Computed values

compound  symmetry  lab value  theory  remark  net spin moment [μ_B/atom]
AuInSe$_2$  I-42m, no. 121  -  hybrid DFT (HSE06)  -  0.00
Mg$_3$Se$_2$S  Cc, no. 9  -  DFT (r2SCAN)  -  0.00
Sc$_5$CS$_4$  I4/m, no. 87  -  DFT (r2SCAN)  -  0.00
BaSrInSbO6  F-43m  -  DFT (r2SCAN)  -  0.00
Mn$_5$Co$_6$Ga  Cmmm, no. 65  -  DFT (r2SCAN)  -  1.67
NaNiSn  Pnma, no. 62  -  DFT (r2SCAN)  -  0.00
V6SnSi  Pm-3  -  DFT (r2SCAN)  the magnetic order is undecided  0.17
CaLa2CoO6  R-3  -  r2SCAN+rVV10  the magnetic order is undecided  0.10
Y$_2$RuGe$_2$  C2/m, no. 12  -  DFT (r2SCAN)  the magnetic order is undecided  0.04
La$_2$PtSi$_3$  P6/mmm, no. 191  -  DFT (r2SCAN)  -  0.00
RbIn4  I4/mmm  -  DFT (r2SCAN)  -  0.00
K2Ni3F8  P21/c  -  r2SCAN+U  the magnetic order is undecided  0.46
Fe$_2$Ni$_3$  C2/m, no. 12  Fe0.4Ni0.6 (alloy, Fm-3m): saturation moment per atom 1.45 μB  DFT (r2SCAN)  -  1.59
CaLaMgTaO$_6$  Pc, no. 7  -  DFT (r2SCAN)  -  0.00
SrAg$_3$Sb$_2$  C2/m, no. 12  -  DFT (r2SCAN)  -  0.00
LiCaCoF$_6$  P-31c, no. 163  -  DFT (r2SCAN)  -  0.00